## ordered W0.75Mo0.25Se2 (#187), hole-type charge carriers
HSE06 with spin–orbit coupling results
Seebeck coefficient at 900 K (doping 1e+19 per cm³): 462 μV/K

## ZrSiTe (P4/nmm), electrons
r2SCAN with spin–orbit coupling results
remark: The undoped crystal's own electrons and holes change the coefficient by 10 μV/K or more up to 10²¹ per cm³ at 300 K, up to 10²¹ at 600 K and up to 10²¹ at 900 K, and the second set's often at heavier doping and lower temperature too. Those values hang on the overlap, and on giving electrons and holes the same relaxation time. r2SCAN can close a real gap. HSE06 gives these bands no gap
Seebeck coefficient at 900 K (doping 1e+21 per cm³): -6 μV/K

## ScSb3Te6 (#166), hole-type charge carriers
r2SCAN with spin–orbit coupling results
remark: The undoped crystal's own electrons and holes change the coefficient by 10 μV/K or more up to 10¹⁸ per cm³ at 600 K and up to 10¹⁹ at 900 K, and the second set's often at heavier doping and lower temperature too. Those values, of which some even have their sign reversed, hang on the gap, and on giving electrons and holes the same relaxation time. r2SCAN usually makes a gap too narrow. HSE06 gives these bands a gap of 0.87 eV
Seebeck coefficient at 900 K (doping 1e+18 per cm³): -2 μV/K

## Ba3P4O13 (#2), negative charge carriers (e⁻)
r2SCAN with spin–orbit coupling results
Seebeck coefficient at 900 K (doping 1e+21 per cm³): -28 μV/K

## La2CoAlO6 (#148), hole-type charge carriers
HSE06 with spin–orbit coupling results
Seebeck coefficient at 900 K (doping 1e+18 per cm³): 899 μV/K
Seebeck coefficient at 900 K (doping 1e+19 per cm³): 700 μV/K
Seebeck coefficient at 900 K (doping 1e+20 per cm³): 502 μV/K
Seebeck coefficient at 900 K (doping 1e+21 per cm³): 304 μV/K

## monoclinic NiP2, hole-type charge carriers
HSE06 with spin–orbit coupling results
Seebeck coefficient at 900 K (doping 1e+18 per cm³): 658 μV/K
Seebeck coefficient at 900 K (doping 1e+19 per cm³): 500 μV/K
Seebeck coefficient at 900 K (doping 1e+20 per cm³): 311 μV/K
Seebeck coefficient at 900 K (doping 1e+21 per cm³): 161 μV/K

## Mg2Pb (Fm-3m), electrons
HSE06 with spin–orbit coupling results
Seebeck coefficient at 900 K (doping 1e+18 per cm³): -78 μV/K
Seebeck coefficient at 900 K (doping 1e+19 per cm³): -80 μV/K
Seebeck coefficient at 900 K (doping 1e+20 per cm³): -100 μV/K
Seebeck coefficient at 900 K (doping 1e+21 per cm³): -107 μV/K

## Sr3SbBO3 (#194), negative charge carriers (e⁻)
HSE06 with spin–orbit coupling results
Seebeck coefficient at 900 K (doping 1e+18 per cm³): -728 μV/K
Seebeck coefficient at 900 K (doping 1e+19 per cm³): -529 μV/K
Seebeck coefficient at 900 K (doping 1e+20 per cm³): -333 μV/K
Seebeck coefficient at 900 K (doping 1e+21 per cm³): -152 μV/K